| crystal | symmetry | system | theory | result | experimental value |
|---|---|---|---|---|---|
| monoclinic H<sub>3</sub>PO<sub>2</sub> | C2, no. 5 | - | hybrid DFT (HSE06) | calculated least direct gap 7.59 eV | - |
| orthorhombic ScZr<sub>2</sub> | Cmcm, no. 63 | - | anisotropic Eliashberg theory in r²SCAN | superconducting temperature by anisotropic Eliashberg theory in r2SCAN, with any correction for spin-orbit coupling 0.5 K | - |
| trigonal ordered Mg<sub>0.5</sub>Cd<sub>0.5</sub>S | P3m1, no. 156 | temperature: 300 | r²SCAN+rVV10 | lattice thermal conductivity along c at 300 K by the Boltzmann equation in r2SCAN 3.13 W/(m K) | - |
| hexagonal Tb<sub>2</sub>Fe<sub>3</sub>Al | P6<sub>3</sub>/mmc, no. 194 | - | DFT (r2SCAN) | volume 17.4 Å³ per atom | - |
| rhombohedral GeSi<sub>2</sub>Sb | R-3m, no. 166 | - | hybrid DFT (HSE06) | calculated least direct gap 1.26 eV | - |
| rhombohedral Sn<sub>2</sub>GeAs<sub>2</sub> | R-3m, no. 166 | - | vdW-DF3-opt2 | net magnetic moment 0.00 μB per atom | - |
| orthorhombic Ba<sub>2</sub>PN<sub>3</sub> | Cmce, no. 64 | - | r²SCAN+rVV10 | density 5.83 g/cm³; energy above competing phases 37 meV/atom; cohesive energy 4.88 eV/atom | - |
| wolframite-type ZnMoO<sub>4</sub> | - | - | hybrid DFT (HSE06) | formation energy -1.79 eV per atom | ZnMoO4 (P-1): formation enthalpy = -1139.7 kJ/mol |